Calculated properties

r²SCAN run on Ar at the Cu(111)/Ta2N(0001) coincidence interface (trigonal Ta2N, Ta-terminated), site of lowest segregation energy, one solute atom per 0.72 nm², near-coincidence match of 13:9 surface cells, in-plane rotation 13.9°, misfit accommodated by straining Ta2N -1.2% and -1.2% (remark: an idealized interface, with no sites tried inside the Ta2N) finished: distance between the argon solute and its closest copper neighbor = 2.46 Å, Bader charge on the Ar solute atom = -0.14 e, Ar solute Voronoi volume = 13.9 Å³